Calculated properties

We ran r2SCAN on a neutral vacant Zr site (VZr) (4-fold site) in GaZr$_{4}$C$_{2}$ (space group Cmcm) (42-atom cell) and found that its mean outward NN displacement Δr around the defect is 0.192 angstrom and its largest displacement of a host atom is 0.194 angstrom. When a neutral Ba vacancy (site 1 of 2) in Ba3ZrTa2O9 (space group P4/mmm) (30-atom cell) is calculated with r2SCAN, the mean outward NN displacement Δr around the defect is 0.061 angstrom and the largest displacement of a host atom is 0.143 angstrom. When a neutral vacant O site (VO) (site 1 of 5) in LaBSiO$_{5}$ (space group P3$_{1}$) (24-atom cell) is calculated with HSE06, the mean outward NN displacement Δr around the defect is -0.214 angstrom and the largest displacement of a host atom is 0.267 angstrom. We ran r2SCAN on a neutral vacant Ga site (VGa) (site 4 of 5) in Al$_{3}$Ga$_{5}$As$_{8}$ (space group P1) (32-atom cell) and found that its mean outward NN displacement Δr around the defect is -0.134 angstrom and its largest displacement of a host atom is 0.200 angstrom. When a neutral vacant Mg site (VMg) in SnGa$_{2}$MgO$_{6}$ (space group R3) (40-atom cell) is calculated with r2SCAN, the mean outward NN displacement Δr around the defect is 0.123 angstrom and the largest displacement of a host atom is 0.257 angstrom. When a neutral vacant Zn site (VZn) in ZnLaF$_{5}$ (space group C2/c) (28-atom cell) is calculated with HSE06, the mean outward NN displacement Δr around the defect is 0.203 angstrom and the largest displacement of a host atom is 1.099 angstrom. When neutral antisite Si on the Co sublattice (SiCo) in CoHfSi (space group P4/nmm) (24-atom cell) is calculated with r2SCAN, the mean outward NN displacement Δr around the defect is 0.111 angstrom and the largest displacement of a host atom is 0.126 angstrom. When a neutral vacant In site (VIn) (site 1 of 2) in Al$_{3}$Ga$_{3}$In$_{2}$Sb$_{8}$ (space group P1) (32-atom cell) is calculated with r2SCAN, the mean outward NN displacement Δr around the defect is -0.297 angstrom and the largest displacement of a host atom is 0.392 angstrom. We ran r2SCAN on a neutral vacant Nb site (VNb) in Nb$_{4}$TaSi$_{3}$ (space group C2/c) (32-atom cell) and found that its mean outward NN displacement Δr around the defect is -0.002 angstrom and its largest displacement of a host atom is 0.101 angstrom. We ran PBEsol on a neutral Se-on-Te antisite (site 1 of 3) in Hg6SSe2Te3 (space group P1) (36-atom cell) and found that its mean outward NN displacement Δr around the defect is -0.121 angstrom and its largest displacement of a host atom is 0.141 angstrom. We ran r2SCAN on a neutral vacant C site (VC) (site 4 of 4) in Al$_{2}$W$_{3}$Ti$_{3}$C$_{4}$ (space group P3m1) (48-atom cell) and found that its mean outward NN displacement Δr around the defect is 0.061 angstrom and its largest displacement of a host atom is 0.065 angstrom. We ran PBEsol on neutral antisite Ti on the Co sublattice (TiCo) (site 2 of 2) in Al$_{5}$Co$_{4}$Ti (space group P4/mmm) (40-atom cell) and found that its mean outward NN displacement Δr around the defect is 0.115 angstrom and its largest displacement of a host atom is 0.133 angstrom. We ran r2SCAN on a neutral vacant Mg site (VMg) (site 1 of 3) in Rh$_{4}$TiMg$_{3}$ (space group P4/mmm) (32-atom cell) and found that its mean outward NN displacement Δr around the defect is -0.038 angstrom and its largest displacement of a host atom is 0.040 angstrom. We ran r2SCAN on neutral antisite Pd on the Ag sublattice (PdAg) (next to 2 Ag, 8 Pd and 2 Sn) in SnAg$_{5}$Pd$_{6}$ (space group P2/m) (24-atom cell) and found that its mean outward NN displacement Δr around the defect is -0.011 angstrom and its largest displacement of a host atom is 0.071 angstrom. We ran r2SCAN on a neutral vacant Zn site (VZn) (site 1 of 5) in Zn$_{5}$Cd$_{3}$Se$_{8}$ (space group Pmm2) (32-atom cell) and found that its mean outward NN displacement Δr around the defect is -0.093 angstrom and its largest displacement of a host atom is 0.145 angstrom. We ran r2SCAN on a neutral vacant Se site (VSe) in LaSrTeSe (space group R3m) (28-atom cell) and found that its mean outward NN displacement Δr around the defect is 0.014 angstrom and its largest displacement of a host atom is 0.034 angstrom. We ran r²SCAN+rVV10 on neutral antisite Sn on the Pt sublattice (SnPt) in Pt$_{2}$SnS$_{2}$Se$_{4}$ (space group C2/m) (27-atom cell) and found that its mean outward NN displacement Δr around the defect is 0.167 angstrom and its largest displacement of a host atom is 0.198 angstrom. When a neutral vacant Si site (VSi) (next to 8 Co and 2 Ni) in NiCo$_{3}$Si$_{2}$ (space group Pmn2$_{1}$) (24-atom cell) is calculated with r2SCAN, the mean outward NN displacement Δr around the defect is -0.045 angstrom and the largest displacement of a host atom is 0.189 angstrom. We ran r2SCAN on neutral antisite Ca on the Mg sublattice (CaMg) in Al$_{2}$Zn$_{2}$MgCa (space group P$\bar{3}$m1) (36-atom cell) and found that its mean outward NN displacement Δr around the defect is 0.048 angstrom and its largest displacement of a host atom is 0.066 angstrom. We ran r2SCAN on a neutral vacant Ga site (VGa) (4-fold site) in Ga$_{5}$Ba$_{3}$ (space group P6$_{3}$/mmc) (32-atom cell) and found that its mean outward NN displacement Δr around the defect is -0.125 angstrom and its largest displacement of a host atom is 0.262 angstrom. We ran r2SCAN on a neutral Ga vacancy (site 6 of 7) in InGa7As2Sb6 (space group P1) (32-atom cell) and found that its mean outward NN displacement Δr around the defect is -0.226 angstrom and its largest displacement of a host atom is 0.384 angstrom. We ran r2SCAN on neutral antisite Zn on the Cd sublattice (ZnCd) (site 1 of 3) in Zn$_{3}$Cd$_{3}$STe$_{5}$ (space group P1) (24-atom cell) and found that its mean outward NN displacement Δr around the defect is -0.134 angstrom and its largest displacement of a host atom is 0.170 angstrom. We ran r²SCAN+D3(BJ) on neutral antisite Al on the Ga sublattice (AlGa) (site 2 of 5) in Al$_{3}$Ga$_{5}$Se$_{4}$S$_{4}$ (space group P3m1) (48-atom cell) and found that its mean outward NN displacement Δr around the defect is 0.001 angstrom and its largest displacement of a host atom is 0.057 angstrom. We ran PBEsol on a neutral vacant Co site (VCo) (site 2 of 2) in NiPdCo$_{4}$Fe$_{6}$ (space group P2/m) (24-atom cell) and found that its mean outward NN displacement Δr around the defect is -0.038 angstrom and its largest displacement of a host atom is 0.110 angstrom.